{"compound": "Ru(0001) (clean surface)", "system": "RuO4 adsorbed on a full inhibitor layer of benzenethiol (bound by PhSH → C6H5* + S* + ½ H2; 1.9 per nm²), 1.57 nm² cell", "method": "r2SCAN+rVV10", "remark": "the inhibitors move aside, over an unknown barrier", "nearest-neighbor distance from the molecule's O to surface Ru [Å]": 2.07, "h(Ru) of the precursor above the uppermost heavy atom of the unperturbed layer [Å]": 0.4, "Q_Bader(adsorbate) [e]": -1.96}